Computed values

1. amorphous InGaZnO4 with a low mass density of 4.75 g cm⁻³, Zn atom (bonded to 4 O; 3.98 Å from the defect) at an O vacancy holding one H (charge +1; as H on metal; the missing O was bonded to 2 In and 1 Ga; nearest metals Ga at 1.8 Å, In at 2.3 Å, In at 2.7 Å, Zn at 3.2 Å and In at 3.5 Å): DFT-r2SCAN (remark: not checked against measurements; a learned potential made the glass; without the cell's charged background, about 0.2 eV higher per unit of positive charge; with the core hole its sign may differ) initial-state Zn 1s binding energy relative to the average for zinc in the defect-free film 0.40 eV, ΔEB(Zn 1s, initial state) with respect to the same site in the defect-free cell 0.06 eV
2. BCl3(ads) on Cu(111): RPBE//rev-vdW-DF2 (remark: the same calculation in rev-vdW-DF2 missed its lab check) Ead (negative = bound) 0.73 eV, formation energy relative to HCl(g), BH3(g) and H2(g) -1.41 eV
3. SiO2(101) (α-cristobalite, OSiMe3: 2.4 nm⁻², OH: 2.4 nm⁻²), C atom (in C2H6N; bonded to 3 H and N; C-N 1.46 Å; one of 2 alike) of reacted Sn(NMe2)4 (split into C4H12N2Sn (with no bond to the surface), C2H6N (on Si) and C3H9N (with CH3 from the slab, with no bond to the surface)), adsorption density 0.61 nm⁻²: HSE06 ΔSCF on r2SCAN+rVV10 geometries (remark: its lab check passed, but had no case like this; one of several forms of this termination; other products may be lower) C 1s binding energy (referenced to the vacuum level of the adsorbate-free surface, calibrated to one measured line) 290.73 eV
4. gaseous Ti(MeCp)I3⁻, doublet, anion of: triiodo(methylcyclopentadienyl)titanium: ωB97X-D3(BJ) q_Hirshfeld(Ti) 0.18 e, Hirshfeld charge on the MeCp ligand -0.21 e, lowest I Hirshfeld atomic charge -0.34 e, most positive stockholder (Hirshfeld) charge of any I atom -0.32 e, Ti Hirshfeld spin population 0.86, methylcyclopentadienyl Hirshfeld spin population 0.04
5. W(110) surface, no adsorbates or surface termination groups, reaction EtSH → SEt* + H* (dissociative adsorption), 1.13 nm² supercell: transition-state theory on r2SCAN+rVV10 (remark: this method missed its lab check on barriers) common logarithm of the rate constant in s⁻¹ for the adsorbed reactant to cross the barrier at 100 °C 10.6, common logarithm of the rate constant in s⁻¹ for the adsorbed reactant to cross the barrier at 200 °C 11.0, common logarithm of the rate constant in s⁻¹ for the adsorbed reactant to cross the barrier at 300 °C 11.3, common logarithm of the rate constant in s⁻¹ for the adsorbed reactant to cross the barrier at 400 °C 11.5
6. Si dangling-bond center (•Si≡N3) with its Si replaced by Sb near the interface between SiO2 and the underlying Si3N4, d_int = 6.8 Å (in a-Si3N4, from interface #1): DFT-HSE06 (remark: one site in one model; shallow levels aren't counted; the defect moves or rebonds away from this site) lowest-formation-energy charge state with the Fermi level at the valence band edge of amorphous Si3N4 1 e, q(EF = E_CBM), a-Si3N4 -2 e
7. N2 adsorbed on hydroxylated monoclinic ZrO2(-111), with 4.5 bridging OH per nm², coverage 0.75 per nm², intact: rev-vdW-DF2//r2SCAN+rVV10 (remark: not checked against measurements) energy of adsorption, negative when adsorption is favorable -0.27 eV
8. sapphire (Al2O3), antimony incorporated on the aluminum sublattice, q = +2: DFT-r2SCAN distance of the antimony atom from its nominal lattice position 0.00 Å